{"formula": "intermetallic ZrPdGa", "sg": "P-6m2", "xc": "PBEsol", "remark": "doubtful", "DOS within ~0.2 eV of EF [states/eV per atom]": 0.585}